one H2O molecule on free-standing monolayer h-BN with a four-atom hole (one N and its three neighbours) whose 6 rim atoms each carry one H, in its physisorption well by r2SCAN+rVV10 -> shortest distance from the molecule's H to the sheet's N 2.45 Å, longest O-H bond length in the molecule 0.969 Å, largest displacement of an atom of the sheet 0.24 Å, net spin moment 0.00 μB